DFT results

transition-state theory on rev-vdW-DF2//r2SCAN+rVV10 run on bare TiN(100), reaction Ru(tmm)(CO)3 → Ru(tmm)(CO)2* + CO* (Ru(tmm)(CO)3 = tricarbonyl(trimethylenemethane)ruthenium) at a full inhibitor layer of isopropanol (bound by iPrOH → C3H7O* + ½ H2; 5.0 per nm²), 1.78 nm² cell, gas at 10 Pa (remark: not checked against measurements; its electronic state is in doubt; with estimated vibrations) finished: Arrhenius activation energy E_a with the adsorbed state as initial state, T = 250 °C = 2.33 eV, log10 k_fwd (k_fwd in s⁻¹, adsorbed reactant) at 250 °C = -11.1, log₁₀ of the forward reaction rate per surface site (s⁻¹) at 250 °C, back reaction ignored = -22.0
transition-state theory on r2SCAN+rVV10 run on HfO₂(1̄11) (monoclinic, hydroxylated, terminal OH 2.3/nm², bridging OH 2.3/nm²), reaction Ru(tmm)(CO)3 → RuC7H6O3* (in which the surface's O-H bond parts; Ru(tmm)(CO)3 = tricarbonyl(trimethylenemethane)ruthenium), lateral cell area 1.31 nm², under 10 Pa of gas (remark: this method missed its lab check on sticking probabilities; the product can fall back, so it assumes a further step that takes 1 s) finished: common logarithm of the net per-site reaction rate in s⁻¹ at 150 °C, competition from other reactions ignored = -3.6, common logarithm of the net per-site reaction rate in s⁻¹ at 250 °C, competition from other reactions ignored = -5.9, common logarithm of the net per-site reaction rate in s⁻¹ at 350 °C, competition from other reactions ignored = -7.4, common logarithm of the net per-site reaction rate in s⁻¹ at 450 °C, competition from other reactions ignored = -8.4
optB88-vdW//r2SCAN+rVV10 run on bare Ru(0001), reaction Co(iPr-amd)2 → C16H33CoN4* + H* (by C-H scission; Co(iPr-amd)2 = bis(N,N'-diisopropylacetamidinato)cobalt), 1.57 nm² cell (remark: r2SCAN+rVV10 missed its lab check on barriers) finished: ΔE‡ relative to the separated reactants = -3.25 eV
transition-state theory on optB88-vdW//r2SCAN+rVV10 run on bare W(110), reaction [C6H5N]H* + MoOCl4 → [C6H5N]MoCl4(OH)* at a full inhibitor layer of aniline (bound by aniline → C6H6N* + ½ H2; 2.7 per nm²), 1.48 nm² cell, gas at 10 Pa (remark: not checked against measurements; with estimated vibrations) finished: Arrhenius activation energy E_a with the adsorbed state as initial state, T = 400 °C = 1.02 eV, log10 k_fwd (k_fwd in s⁻¹, adsorbed reactant) at 400 °C = 5.6, log10 of the backward rate constant (s⁻¹) at 400 °C = 10.7, log₁₀ of the forward reaction rate per surface site (s⁻¹) at 400 °C, back reaction ignored = 4.1
r2SCAN+rVV10 run on non-crystalline SiO₂ with 4.1 surface OH groups per square nanometer, reaction O-H* + Co(iPr-amd)2 → O-Co(iPr-amd)* + HiPr-amd (Co(iPr-amd)2 = bis(N,N'-diisopropylacetamidinato)cobalt), surface cell area 1.45 nm² (remark: not checked against measurements; one patch of a glass that a learned potential made; the slab has a lower form) finished: ΔE, separated reactants → separated products, annealed surface = -0.47 eV
transition-state theory on r2SCAN+rVV10 run on clean (111) facet of Cu, reaction [C4H9S]* + Ru(tmm)(CO)3 → [C4H9S]Ru(tmm)(CO)2* + CO (Ru(tmm)(CO)3 = tricarbonyl(trimethylenemethane)ruthenium) at a full inhibitor layer of diethyl sulfide (bound by Et2S → C4H9S* + ½ H2; 2.7 per nm²), lateral cell area 1.48 nm², under 10 Pa of gas (remark: not checked against measurements; an unconfirmed saddle; the separated products may be too high; with estimated vibrations) finished: common logarithm of the net per-site reaction rate in s⁻¹ at 150 °C, competition from other reactions ignored = -15.8, common logarithm of the net per-site reaction rate in s⁻¹ at 250 °C, competition from other reactions ignored = -13.0, common logarithm of the net per-site reaction rate in s⁻¹ at 350 °C, competition from other reactions ignored = -11.1